We ran PBEsol on TaZn2Al in P4/mmm (remark: without LO-TO splitting) and found that its highest optical phonon frequency at Γ is 328 cm⁻¹.